[r²SCAN] monoclinic LuAg5 in C2/m: mean Lu-site bond distance (CN = 12) = 2.996 Å
[GGA-PBEsol] monoclinic LuAu4 in C2/m: mean Lu-site bond distance (CN = 12) = 2.943 Å